First-principles data

[HSE06] wurtzite AlN in P63mc, Mg on Al's site next to interstitial H, charge +1, spin 1/2, about Cs symmetry, nucleus: Al with 4 N at 1.89 Å, 2.9 Å from the atom with the most spin (remark: rough, as it's sensitive to the k-mesh; the isotropic part lacks core polarization): aluminum-27 A-tensor principal value closest to zero = 7.46 MHz, aluminum-27 A-tensor principal value ranked second by magnitude = 7.50 MHz, ²⁷Al principal hyperfine constant Aii (largest in magnitude) = 8.81 MHz
[PBEsol on r²SCAN geometries] an extra Sb atom in amorphous Ru72B28, relaxed from the largest voids, mean over sites (remark: not checked against measurements; a learned potential made the glass): insertion energy relative to bulk Sb = 1.16 eV
[binary-encounter-Bethe (BEB) theory on G0W0 levels//ωB97X-D3(BJ)] gaseous AgF2, name: silver difluoride (remark: not checked against measurements): Maxwellian-averaged ionization rate coefficient at an electron temperature of 2 eV = 4.8e-17 m³/s, Maxwellian-averaged ionization rate coefficient at an electron temperature of 3 eV = 6.2e-16 m³/s, Maxwellian-averaged ionization rate coefficient at an electron temperature of 5 eV = 5.7e-15 m³/s, Maxwellian-averaged ionization rate coefficient at an electron temperature of 10 eV = 3.8e-14 m³/s
[ωB97M-V/SMD//B3LYP-D4] reaction of aqueous HF plus H₃O⁺ that breaks the Hf–N bond in a Hf(OH)₃-NHHf(OH)₃ cluster representing the oxidized surface of hafnium nitride, pathway with the new ligand coordinating to the metal first, 3 additional explicit waters, preformed etchant complex at 1 mol/L (remark: this method missed its lab check; the metal has fewer neighbors than in many solids, so may react far more easily than its film; the metal may hold too few waters; ωB97M-V's barriers on metals are below measured ones; forms with a further bridge, which can be much lower, were left out): gas-phase electronic component of the free-energy barrier at 25 °C = 98.2 kJ mol⁻¹, continuum solvation contribution to the Gibbs energy of activation at 25 °C = -39.7 kJ mol⁻¹, ZPE contribution to ΔG‡ at 25 °C = -2.3 kJ mol⁻¹, thermal contribution to the activation enthalpy (excluding zero-point energy) at 25 °C = -0.6 kJ mol⁻¹
[PBEsol ΔSCF on r²SCAN+rVV10 geometries] hydroxylated α-quartz SiO₂(0001) (9.7 geminal OH/nm²), N atom (in C6H20AlN3; bonded to 2 C and Al) of reacted Al(NMe2)3 (turned into C6H20AlN3 (with H2 from the slab, on O)), adsorbate coverage of 0.70 per nm² (remark: its lab check passed, but had no case like this; other products may be lower): BE(N 1s) relative to E_vac of the surface prior to adsorption (single-line experimental calibration) = 403.98 eV
[HSE06 ΔSCF on r²SCAN+rVV10 geometries] (0001)-oriented β-Si₃N₄ with surface concentrations of 6.0 × 10¹⁴ NH₂/cm² and 6.0 × 10¹⁴ NH/cm², C atom (in a molecule with no bond to the surface; bonded to 2 H, N and C; C-N 1.46 Å, C-C 1.52 Å) of intact adsorbed Ta(NtBu)(NEt2)3, adsorbate coverage of 0.67 per nm² (remark: not checked against measurements): core-level C 1s binding-energy shift (relative to C bonded to 2 H, N and C in gaseous Ta(NtBu)(NEt2)3, a mean over 6 such atoms) = -1.40 eV
[r²SCAN+rVV10] Si(100)-(2×1)-H phase with all dimers doubly occupied as H–Si–Si–H, band of the bend of CH bonded to two C and Ru (the 4th highest in wavenumber of 5 such; 4 modes per cell) at the reacting site after the step Si-H* + Ru(EtCp)(dmpd) → Si-Ru(EtCp)* + Hdmpd (dmpd = 2,4-dimethylpentadienyl), cell covering 1.2 square nanometres (remark: not checked against measurements; the product may have lower forms): surface-normal component of the infrared intensity per cell = 4.9 km/mol
[HSE06] dangling Si bond with mixed Si2O back-bonding and added H, near the interface of Al₂O₃/SiO₂ on Si(001), 0.6 Å into the silicon from its upper (001) interface with SiO₂ (interface 1) (remark: one site in one model; shallow levels aren't counted; a lower structure may be missing): stable defect charge state q from VBM to CBM of Si = 0.00 e